First-principles data

NH2 adsorbed on Ru(0001) precovered with 1.3 cod per nm², 1.59 nm² cell, cod: 1,5-cyclooctadiene by optB88-vdW//rev-vdW-DF2 (remark: the same calculation in rev-vdW-DF2 missed its lab check on clean surfaces; the clean surface's cell may differ in width) => adsorption energy relative to that on the clean surface (positive = destabilized) 0.13 eV